| Formula | Space group | Theory | Cell volume per atom [Å³ per atom] |
|---|---|---|---|
| Ca₄Bi₃ | I4̄3d | r²SCAN+rVV10 | 31.5 |